Simulation summary

r2SCAN run on Bi₆GaO₁₂ [R3̄, No. 148] finished: Ga 4p PDOS per atom integrated over occupied states = 0.7, centroid of the occupied Ga 4p PDOS (EF = 0) = -4.08 eV, O 2p PDOS per atom integrated over occupied states = 4.9, centroid of the occupied O 2p PDOS (EF = 0) = -2.89 eV
r²SCAN+rVV10 run on TlYGa₂I₆ [R3, No. 146] finished: Tl 6s PDOS per atom integrated over occupied states = 2.0, DOS-weighted average of E − E_VBM over occupied Tl 6s states = -4.92 eV, Tl 6p PDOS per atom integrated over occupied states = 0.9, Y 4d PDOS per atom integrated over occupied states = 1.8, Ga 4s PDOS per atom integrated over occupied states = 1.9, DOS-weighted average of E − E_VBM over occupied Ga 4s states = -3.82 eV
r²SCAN+rVV10 run on Ba2Zn2SnAs4 [C2/m] finished: Sn 5p PDOS per atom integrated over occupied states = 2.1, As 4s PDOS per atom integrated over occupied states = 1.8, centroid of the occupied As 4s PDOS (EF = 0) = -10.46 eV, As 4p PDOS per atom integrated over occupied states = 4.3, centroid of the occupied As 4p PDOS (EF = 0) = -2.42 eV
r²SCAN+rVV10 run on C₁₃H₁₀ClNO [P2₁, No. 4] finished: N 2p PDOS per atom integrated over occupied states = 3.8, DOS-weighted average of E − E_VBM over occupied N 2p states = -5.49 eV, Cl 3p PDOS per atom integrated over occupied states = 5.1, DOS-weighted average of E − E_VBM over occupied Cl 3p states = -3.09 eV
r2SCAN run on RbLaO₂ [P6₃/mmc, No. 194] finished: O 2p PDOS per atom integrated over occupied states = 4.9, DOS-weighted average of E − E_VBM over occupied O 2p states = -0.88 eV
r2SCAN run on RbInSiO4 [P31c] finished: Rb 4p PDOS per atom integrated over occupied states = 6.0, DOS-weighted average of E − E_VBM over occupied Rb 4p states = -8.53 eV, In 5s PDOS per atom integrated over occupied states = 0.5, DOS-weighted average of E − E_VBM over occupied In 5s states = -5.27 eV, In 5p PDOS per atom integrated over occupied states = 0.8, DOS-weighted average of E − E_VBM over occupied In 5p states = -3.12 eV
r2SCAN run on TiP₄ [C2/c, No. 15] finished: Ti 3d PDOS per atom integrated over occupied states = 3.0, centroid of the occupied Ti 3d PDOS (EF = 0) = -1.94 eV, P 3p PDOS per atom integrated over occupied states = 3.5, centroid of the occupied P 3p PDOS (EF = 0) = -4.67 eV
r2SCAN run on BaCa₂WN₄ [Pmn2₁, No. 31] finished: Ba 5p PDOS per atom integrated over occupied states = 5.9, DOS-weighted average of E − E_VBM over occupied Ba 5p states = -11.78 eV, W 5d PDOS per atom integrated over occupied states = 3.7, DOS-weighted average of E − E_VBM over occupied W 5d states = -3.09 eV, N 2p PDOS per atom integrated over occupied states = 4.5, DOS-weighted average of E − E_VBM over occupied N 2p states = -1.72 eV